Calculated properties

1. amorphous Al2O3 with 7.2 F/nm², reaction Al* + 3 F* + 3 SiI4(g) → Al vacancy + AlI3(g) + 3 SiFI3(g) at a top Al atom (originally bonded to 2 O and 2 F), surface unit cell of 1.11 nm²: rev-vdW-DF2//r²SCAN+rVV10 (remark: r2SCAN+rVV10 missed its lab check on which materials etch; one patch of a glass that a learned potential made; the surface is metastable, as it has a lower form) overall reaction energy, normalised to the number of atoms removed 2.27 eV
2. (10-14) CoCl2, reaction Co* + 2 Cl* + 2 THF(g) → Co vacancy + CoCl2(THF)2(g) at a top Co atom (originally bonded to 5 Cl), surface unit cell of 1.49 nm²: ωB97M-V//r²SCAN+rVV10 (remark: not checked against measurements) overall reaction energy, normalised to the number of atoms removed 1.01 eV
3. amorphous HfO2 with 6.7 F/nm², reaction Hf* + 4 F* + 4 HCl(g) → Hf vacancy + HfCl4(g) + 4 HF(g) at a top Hf atom (originally bonded to 5 F and 1 O), surface unit cell of 1.19 nm²: ωB97M-V//r²SCAN+rVV10 (remark: r2SCAN+rVV10 missed its lab check on which materials etch; one patch of a glass that a learned potential made; the surface is metastable, as it has a lower form) overall reaction energy, normalised to the number of atoms removed 5.24 eV
4. bixbyite-structure In2O3(111) fluorinated to 3.4 F per nm², reaction In* + 3 F* + 2 pyridine(g) → In vacancy + InF3(py)2(g) (py = pyridine) at a top In atom (originally bonded to 3 O and 3 F), surface unit cell of 1.78 nm²: r²SCAN+rVV10 (remark: not checked against measurements) overall reaction energy, normalised to the number of atoms removed 3.77 eV
5. β-PbF2 (111) facet, reaction Pb* + 2 F* + CH3OH(g) → Pb vacancy + PbF(OCH3)(g) + HF(g) at a top Pb atom (originally bonded to 7 F), surface unit cell of 1.35 nm²: RPBE//r²SCAN+rVV10 (remark: r2SCAN+rVV10 missed its lab check on which materials etch; the vacancy's form may be peculiar to r2SCAN+rVV10) overall reaction energy, normalised to the number of atoms removed 3.42 eV
6. YF3 (bulk) [Pnma], etch reaction YF3(s) + NH3(g) → YF3(NH3)(g): RPBE//r²SCAN+rVV10 (remark: only r2SCAN+rVV10 has a lab check's verdict) overall reaction energy, normalised to the number of atoms removed 1.50 eV
7. (10-14) NiCl2, reaction Ni* + 2 Cl* + 2 CO(g) → Ni vacancy + NiCl2(CO)2(g) at a top Ni atom (originally bonded to 5 Cl), surface unit cell of 1.44 nm²: r²SCAN+rVV10 (remark: not checked against measurements) overall reaction energy, normalised to the number of atoms removed 1.39 eV
8. fivefold-coordinated site on ScF3(100), reaction Sc* + 3 F* + 3 Si(CH3)3(OCH3)(g) → Sc vacancy + Sc(OCH3)3(g) + 3 SiF(CH3)3(g) at a top Sc atom (originally bonded to 5 F), surface unit cell of 1.62 nm²: rev-vdW-DF2//r²SCAN+rVV10 (remark: r2SCAN+rVV10 missed its lab check on which materials etch; the vacancy's form may be peculiar to r2SCAN+rVV10) overall reaction energy, normalised to the number of atoms removed 5.07 eV
9. LiF (bulk) [Fm-3m], etch reaction LiF(s) + NH3(g) → LiF(NH3)(g): rev-vdW-DF2//r²SCAN+rVV10 (remark: only r2SCAN+rVV10 has a lab check's verdict) overall reaction energy, normalised to the number of atoms removed 1.88 eV
10. amorphous-state HfF4, reaction Hf* + 4 F* + 2 Si(CH3)3(OCH3)(g) → Hf vacancy + HfF2(OCH3)2(g) + 2 SiF(CH3)3(g) at a top Hf atom (originally bonded to 6 F), surface unit cell of 1.39 nm²: ωB97M-V//r²SCAN+rVV10 (remark: r2SCAN+rVV10 missed its lab check on which materials etch; one site of one small amorphous model) overall reaction energy, normalised to the number of atoms removed 2.77 eV
11. pristine MgO(100) surface, reaction Mg* + 2 Hhfac(g) → Mg vacancy holding 2 H + Mg(hfac)2(g) at a top Mg atom (originally bonded to 5 O), surface unit cell of 1.41 nm²: RPBE//r²SCAN+rVV10 (remark: r2SCAN+rVV10 missed its lab check on which materials etch) overall reaction energy, normalised to the number of atoms removed -0.34 eV
12. (10-14) MnCl2, reaction Mn* + 2 Cl* + 2 pyridine(g) → Mn vacancy + MnCl2(py)2(g) (py = pyridine) at a top Mn atom (originally bonded to 5 Cl), surface unit cell of 1.58 nm²: r²SCAN+rVV10 (remark: not checked against measurements) overall reaction energy, normalised to the number of atoms removed 0.45 eV
13. Cu(111) with an adatom, reaction Cu* + Hhfac(g) + PMe3(g) → Cu(hfac)(PMe3)(g) + 0.5 H2(g) at the added Cu atom (originally bonded to 3 Cu), 1.37 nm² cell: RPBE//r²SCAN+rVV10 (remark: not checked against measurements) overall reaction energy, normalised to the number of atoms removed -0.87 eV
14. fluorinated wurtzite ZnO(10-10) with 11.9 F/nm², reaction Zn* + 2 F* + Ga(NMe2)3(g) → Zn vacancy + ZnF(NMe2)(g) + GaF(NMe2)2(g) at a top Zn atom (originally bonded to 4 F and 1 O), surface unit cell of 1.34 nm²: RPBE//r²SCAN+rVV10 (remark: r2SCAN+rVV10 missed its lab check on which materials etch; the surface is metastable, as it has a lower form) overall reaction energy, normalised to the number of atoms removed 1.11 eV
15. bixbyite-structure Y2O3(111) fluorinated to 3.1 F per nm², reaction Y* + 3 F* + Al(CH3)3(g) → Y vacancy + YF2(CH3)(g) + AlF(CH3)2(g) at a top Y atom (originally bonded to 3 O and 3 F), surface unit cell of 1.94 nm²: RPBE//r²SCAN+rVV10 (remark: r2SCAN+rVV10 missed its lab check on which materials etch) overall reaction energy, normalised to the number of atoms removed 6.69 eV
16. ZrF4 (bulk) [C2/c], etch reaction ZrF4(s) + 3 NH3(g) → ZrF(NH2)3(g) + 3 HF(g): rev-vdW-DF2//r²SCAN+rVV10 (remark: only r2SCAN+rVV10 has a lab check's verdict) overall reaction energy, normalised to the number of atoms removed 5.64 eV